- ZrTiSn2Te8 (Cm): optB88-vdW (remark: doubtful: it includes the strain energy of another functional's geometry) energy of mixing from TiSnTe4 and ZrSnTe4 in the Cmc21 structure 1.389 meV/atom